First-principles data

compound  symmetry  functional  magnetic moment [μB/atom]
NaCl-type lutetium monosulfide  -  PBE  0.00
AgSnSb2Te5  P3m1  r²SCAN+rVV10  0.00